Simulation summary

We ran r2SCAN molecular dynamics on the recoil ejection of Si(OH)2 from the surface of bare α-quartz SiO$_2$(0001) surface, its dangling bonds closed by Si–O–Si bridges, with HF added (4.9 per nm²) (recoil group: whole Si(OH)$_2$, direction: outward normal, Si-O bonds to surface: 2, depth of group's Si below highest atom: 1.32 Å, cell: 1.44 nm², temperature: 0 K) (remark: not checked against measurements; may be off, as the trajectory didn't conserve energy well; the threshold for a recoil of one of its atoms alone could be quite different) and found that its threshold recoil energy at which the Si leaves as SiO(OH)$_2$ is 18.6 eV.
When the recoil ejection of O from the surface of monoclinic HfO$_2$(001) after amination, with bridging NH$_2$ (3.8 per nm²) and bridging OH (3.8 per nm²) (O recoil perpendicular to and away from the surface, site 1.25 Å below the outermost atom, 2 O–Hf surface bonds, cell area 1.06 nm², 0 K) is calculated with r2SCAN molecular dynamics (remark: not checked against measurements), the minimum recoil kinetic energy needed to escape the surface is 10.8 eV and the recoil threshold energy normalised by the frozen-atom removal energy is 1.12.